First-principles data

vdW-DF2 run on Br2I4IrLiRb2 [C2/m, monoclinic] finished: E_form = -1.28 eV per atom
r²SCAN+rVV10 run on BaF6V [R-3m, rhombohedral] finished: E_form = -3.67 eV per atom
TM run on InAsSSe3 [P1] finished: E_form = -0.22 eV per atom
PBEsol+D3(BJ) run on Au2BGaS4 [I-4, tetragonal] finished: E_form = -0.33 eV per atom
MS-B86bl run on MoNi [P4/mmm] finished: E_form = 0.04 eV per atom
optB88-vdW run on AuInZr [P6_3mc, hexagonal] (remark: doubtful: it includes the strain energy of another functional's geometry) finished: E_form = -0.44 eV per atom
MS0 run on Ga3BP4 [P-4m2] finished: E_form = -0.29 eV per atom
HSE06 run on Al2Ta [Cmcm, orthorhombic] (remark: doubtful: it includes the strain energy of another functional's geometry) finished: E_form = -0.32 eV per atom
r²SCAN run on Na3PS4 (sodium thiophosphate) [Pmn2_1, orthorhombic] finished: E_form = -1.02 eV per atom
r²SCAN run on Co9Cu2Pd [Immm, orthorhombic] finished: E_form = 0.07 eV per atom
MACE-MPA-0 (machine-learned potential) run on Mo2NiRh [Pmmm, orthorhombic] finished: E_form = -0.08 eV per atom
SevenNet-l3i5 (machine-learned potential) run on CoGa5LaNi [Imm2, orthorhombic] finished: E_form = -0.51 eV per atom